crystal  symmetry  system  theory  result
Ag3AsSe4  Pmn21  -  r²SCAN+rVV10 and r²SCAN  electron polaron coupling constant α 0.206; conduction-band polaron binding energy 3.2 meV; effective mass of the electron polaron 0.14 m0; αh 0.605; binding energy of the hole polaron 9.3 meV; hole-polaron mass m_pol 1.1 m0
triclinic NiSeO2  P1  for T = 600 K  r²SCAN+U  phonon frequency below which 50% of the heat is carried 44 cm^-1; phonon frequency below which 90% of the heat is carried 132 cm^-1